Calculated properties

crystal; symmetry; case; functional; cell volume per atom [Å^3/atom]
intermetallic Y3PdIn5; P-62m; +1.5% [1-100] uniaxial strain; PET-MAD-S 1.6 (machine-learned potential); 24.2
intermetallic IrIn4; Im-3m; -; HSEsol; 23.5